DFT results

crystal  symmetry  system  experiment  method  remark  result
γ-FeNaO2  -  -  -  r2SCAN+U  -  calculated Kane energy of the transition across the least direct gap 0.12 eV; calculated height of the onset of absorption above the band gap 0.05 eV; birefringence at 589 nm 0.032; refractive index at 589 nm 2.01
B19 IrW  -  -  -  PBEsol  -  calculated band gap 0.00 eV
tetragonal Al2Pt7Y  #139  (116) facet  -  r2SCAN+rVV10  -  surface energy 2.03 J/m²
orthorhombic VSrNaF6  #19  element: V  -  r2SCAN+U+V (U and V by linear response)  -  largest moment of an atom by r2SCAN+U+V 1.53 μB
Ag6Si2O7  P2/c  -  density = 6.58 g/cm³ (monoclinic, single crystal)  r2SCAN  -  density 6.72 g/cm³; energy above competing phases 19 meV/atom; cohesive energy 4.37 eV/atom
cubic AlFeCo2  #225  -  -  r2SCAN  -  least plasma energy over polarisations 5.74 eV; ratio of the second-greatest to the greatest of the three principal plasma energies 1; share of sunlight that a flat surface absorbs 42 %; transmittance of daylight through a film 10 nm thick 10 %; plasmonic quality −ε1/ε2 at 633 nm 0.00; reflectance at 633 nm 60 %
orthorhombic AlGa3N4  #31  -  -  MPB, on r2SCAN with the gap of HSE06  -  least pitch of two waveguides at 532 nm 773 nm
chalcopyrite MgSiP2  #122  -  -  r2SCAN  -  lattice thermal conductivity along a at 300 K by the Boltzmann equation in r2SCAN 26.64 W/(m K); lattice thermal conductivity along b at 300 K by the Boltzmann equation in r2SCAN 26.64 W/(m K); lattice thermal conductivity along c at 300 K by the Boltzmann equation in r2SCAN 26.03 W/(m K); free path beyond which half of the heat is carried at 300 K by the Boltzmann equation in r2SCAN 202.3 nm; mean lattice thermal conductivity with one isotope of each element at 300 K by the Boltzmann equation in r2SCAN 27.05 W/(m K); share of the heat-carrying phonons' scattering that is by four-phonon collisions at 300 K by the Boltzmann equation in r2SCAN 6.4 %
tetragonal PaDyO4  #123  -  -  r2SCAN  4f moments left out  net magnetic moment 0.00 μB per atom
tetragonal Ni7Ta  #139  -  -  r2SCAN  the magnetic order is undecided  largest atomic moment 0.73 μB; magnetisation 0.29 T; size of the spin polarisation at Fermi level 55 %; lead of parallel spins over the best other order 3 meV per magnetic atom
rhombohedral AuLaO2  #166  -  -  HSE06  without LO-TO splitting  highest zone-center phonon frequency 640 cm⁻¹
Cd(H2PO2)2  C2/c  -  -  r2SCAN+rVV10  -  formation energy -1.20 eV per atom
BeZnGe2As4  I-4  -  -  strained cells' stresses (r2SCAN)  -  longitudinal modulus, as AMSET was given it 144 GPa
cubic spinel In2ZnO4  -  -  -  r2SCAN+rVV10  -  formation energy -1.81 eV per atom
tetragonal InCuGeSe4  #82  -  -  r2SCAN  -  volume 25.8 Å³ per atom
tetragonal Mo5Si3  #140  -  -  r2SCAN  -  net magnetic moment 0.00 μB per atom